First-principles data

crystal; space group; case; functional; remark; result
ZnInGaO4; R3m; W on In's site; DFT (r2SCAN); -; "distance from the W atom to its nearest neighbour, O (charge +3) 1.90 Å; displacement of the W atom from the lattice site (charge +3) 0.11 Å; distance from the W atom to its nearest neighbour, O (charge +2) 1.96 Å; displacement of the W atom from the lattice site (charge +2) 0.05 Å; distance from the W atom to its nearest neighbour, O (charge +1) 2.03 Å; displacement of the W atom from the lattice site (charge +1) 0.03 Å"
exit-channel complex of the gas-phase WCl5 + Si2H6 → WHCl4 + SiH3SiH2Cl ligand exchange; -; doublet spin state; ωB97X-D3(BJ); -; "Si-Cl distance (bond that the reaction forms) 2.11 Å; Si-Cl Mayer bond order (bond that the reaction forms) 0.95"
Rh adatom on a pseudomorphic monolayer of Ir on Rh(111); -; -; DFT-PBEsol; "the same calculation in r2SCAN+rVV10 missed its lab check on metal adatoms; the added element's arrangement is assumed"; adsorption energy from the free atom (negative if bound) -5.309 eV
clean NiSi(010) surface (indexed in Pnma with b as the shortest axis); -; "surface Si atom (bonded to 4 Ni and Si, and to Al of the adsorbate; 0.1 Å above the adsorbate-free surface's top heavy atom; one of 2 alike) beside reacted AlHMe2 (split into CH4Al (on Ni and Si) and CH3 (on Si)), coverage = 0.89/nm2"; r²SCAN ΔSCF on r²SCAN+rVV10 geometries; "its lab check passed, but had no case like this; the thin slab distorts; the surface is metastable, as it has a lower form; other products may be lower"; "core-level Si 2p3/2 binding energy (from the Fermi level, calibrated to one measured line) 98.73 eV; core-level Si 2p3/2 binding-energy shift (relative to the substrate's own line) -0.84 eV; initial-state part of the Si 2p3/2 shift (relative to the substrate's own line) -0.67 eV; final-state (screening) part of the Si 2p3/2 shift (relative to the substrate's own line) -0.17 eV"
formation of the CO⁺/H⁻ ion pair in electron collisions with free HCO molecules; -; -; ωB97M-V//ωB97X-D3(BJ); not checked against measurements; thermochemical threshold energy at 0 K 14.07 eV
amorphous InGaZnO_x (In/Ga/Zn molar ratio 10/1/1); -; O atom (bonded to 4 In at 2.14 to 2.32 Å), non-defective cell, melt-quench realization 2; HSE06 on r²SCAN geometries; "such values missed their lab check; a learned potential made the glass"; quadrupole coupling C_Q of ¹⁷O 2.52 MHz
CO on Ru(0001) with 5.9 preadsorbed Cl atoms per nm²; -; 1.02 nm² surface supercell; rev-vdW-DF2; this method missed its lab check on clean surfaces; "adsorption energy (negative if bound) -1.96 eV; change in adsorption energy from the clean surface (positive if weaker) 0.07 eV"
antiperovskite Y3TlC; -; structure optimized with r2SCAN; HSE06 + Boltzmann transport with a constant mean free path; "not checked against measurements; its Fermi surface is small, so slight doping could change this greatly"; "transverse orbital magnetoresistance Δρ/ρ (averaged over three axes, with field times mean free path at 100 T nm) 8.2 %; transverse orbital magnetoresistance Δρ/ρ (averaged over three axes, with field times mean free path at 1000 T nm) 280 %; longitudinal orbital magnetoresistance Δρ/ρ (averaged over three axes, with field times mean free path at 100 T nm) 1.9 %; longitudinal orbital magnetoresistance Δρ/ρ (averaged over three axes, with field times mean free path at 1000 T nm) 14 %"
amorphous InGaZnO_x (In/Ga/Zn molar ratio 1/1/4); -; "O atom (bonded to 2 In, 1 Ga and 1 Zn; 2.83 Å from the defect) at an O vacancy holding one H (charge -1; as H on metal; the missing O was bonded to 1 In and 3 Zn; nearest metals Zn at 1.6 Å, Zn at 1.8 Å, In at 2.0 Å, Zn at 2.1 Å and Zn at 3.5 Å)"; DFT (r2SCAN); "not checked against measurements; a learned potential made the glass; it may ionize in a larger cell; metals trap two of the electrons, and in HSE06 such forms are almost never as stable as charge +1; without the cell's charged background, about 0.2 eV higher per unit of positive charge; with the core hole its sign may differ"; "initial-state O 1s binding-energy shift (relative to its element's mean in the defect-free film) 0.46 eV; initial-state O 1s binding-energy shift (relative to the same atom without the defect) -0.03 eV"
wurtzite-phase ZnO(0001) ALD starting surface with 5.6 bridging hydroxyls (OH) per nm²; -; reaction O-H* + SiMe3(NMe2) → O-SiMe3* + HNMe2 (first ligand exchange), surface cell area 1.08 nm²; rev-vdW-DF2//r²SCAN+rVV10; "r2SCAN+rVV10 missed its lab check on barriers; a higher saddle may lie on the way; a more strongly bound state lies off this path; the polar slab has an unscreened field"; "activation barrier (from the adsorbed state) 0.83 eV; overall barrier (largest rise from any state to a later one, desorption included) 0.83 eV"
PtO(OH)2 → Pt(OH)2 + O (gas phase); -; -; B2GP-PLYP-D3(BJ)//ωB97X-D3(BJ); "not checked against measurements; a ground state's spin is unsure"; bond dissociation energy at 0 K 3.46 eV
cubic Cu; Fm-3m; H adatom on the (111) surface, stepped (557) without reconstruction, close-packed A step with fourfold microfacet, 12.4 Å terrace width, 7.6 Å of step per H; DFT-PBEsol; not checked against measurements; "binding energy to the step (from its best terrace site to its best step site, positive if it gathers at steps) 0.07 eV; change in the step energy per length (on moving the H from the terrace to the step) -9 meV/Å; log10 of the ratio of its best step site's occupancy to its best terrace site's (dilute Boltzmann estimate at 25 °C) 1.1; log10 of the ratio of its best step site's occupancy to its best terrace site's (dilute Boltzmann estimate at 200 °C) 0.7; log10 of the ratio of its best step site's occupancy to its best terrace site's (dilute Boltzmann estimate at 400 °C) 0.5"